Mg1 Pt2 [Fd-3m], in the MgNi2 lattice; EAM (force field); bulk modulus 255 GPa
LiTaRhTl [F-43m]; r2SCAN; bulk modulus 155 GPa
Ca1 Ga2 Y1 Zn2 [P-3m1]; SevenNet-l3i5 (machine-learned potential); bulk modulus 54 GPa
Au4 Ni4 Zr1 [I4/mmm]; PET-OMat-S (machine-learned potential); bulk modulus 163 GPa